First-principles data

compound; space group; functional; remark; ΔH_f [eV atom⁻¹]; experimental value
Sn₂FeTaO₆; #123; PBE; not the ground state; -1.68; -
Co2Ni3Al5; Cmmm; rev-vdW-DF2; doubtful: it includes the strain energy of another functional's geometry; -0.64; -
MgHfO3; Pnma; MACE-MPA-0 (machine-learned potential); -; -3.28; -
CdZnSnGeO6; R3; PBE; doubtful: it includes the strain energy of another functional's geometry; -1.41; -
Sn4SeS3; Pm; PBEsol; doubtful: it includes the strain energy of another functional's geometry; -0.48; -
Al₃SbAs₂; #119; PET-MAD-S 1.6 (machine-learned potential); -; -0.47; -
wurtzite indium(III) antimonide; -; PBE; -; -0.12; InSb (F-43m): formation enthalpy = -31.13 kJ/mol (298 K)
In₂Ga₃AlAs₆; #156; AM05; doubtful: it includes the strain energy of another functional's geometry; -0.28; -